{"formula": "rock-salt NbC", "sg": "Fm-3m", "xc": "r²SCAN", "electronic density of states near the Fermi level (within about 0.4 eV) [states/eV per atom]": 0.352}
{"formula": "CaAgF4", "sg": "I4/mcm", "xc": "optB88-vdW", "electronic density of states near the Fermi level (within about 0.4 eV) [states/eV per atom]": 0.440}
{"formula": "Y6AsPS4", "sg": "C2/m", "xc": "r2SCAN+D3(BJ)", "electronic density of states near the Fermi level (within about 0.4 eV) [states/eV per atom]": 0.358, "energy of mixing ΔE_mix (reference states: Y3AsS2 and Y3PS2, both in space group P-3m1) [meV per atom]": 0.883}
{"formula": "Nb2Ni4Al3Ge3", "sg": "I4/mmm", "xc": "HSE", "electronic density of states near the Fermi level (within about 0.4 eV) [states/eV per atom]": 0.213}